{"compound": "trigonal ordered Sc0.5Ga0.5N", "space_group": "P3m1", "method": "SevenNet-l3i5 (machine-learned potential)", "V/N [Å^3/atom]": 13}
{"compound": "orthorhombic KBiHf2O6", "space_group": "Pmm2", "method": "PBEsol", "a-axis length [angstrom]": 4.084, "b lattice parameter [angstrom]": 8.293, "c [angstrom]": 4.156, "density ρ [g/cc]": 8.270, "nearest-neighbor distance averaged over all atoms [angstrom]": 2.144, "distance from potassium to the closest atom in its first coordination shell [angstrom]": 2.852}
{"compound": "monoclinic YSc2Al3N6", "space_group": "Cm", "method": "MACE-MPA-0 (machine-learned potential)", "remark": "without LO-TO splitting", "highest Γ-point phonon frequency [cm^-1]": 649}
{"compound": "monoclinic InGa3Al2P6", "space_group": "Cm", "system": "+1.6% biaxial strain in the (100) plane", "method": "GFN1-xTB (tight binding)", "V/N [Å^3/atom]": 23}
{"compound": "monoclinic Na4SiCO6", "space_group": "C2", "method": "PBE", "ΔHf [eV atom⁻¹]": -1.9}
{"compound": "monoclinic PtPdNi2Si4", "space_group": "Pm", "system": "-1.2% biaxial strain in the (001) plane", "method": "PET-MAD-S 1.6 (machine-learned potential)", "V/N [Å^3/atom]": 13}
{"compound": "orthorhombic Ti2Pt2GeSi", "space_group": "Pmn21", "system": "-0.5% uniaxial strain along [010]", "method": "PBEsol", "remark": "doubtful: the average over energy may be far from the value at the Fermi level itself, and can even change the other way", "density of states within about 0.4 eV of the Fermi energy [states/eV per atom]": 0.449}
{"compound": "monoclinic InGa4YN6", "space_group": "Cm", "method": "r²SCAN", "average electron effective mass [m₀]": 0.17}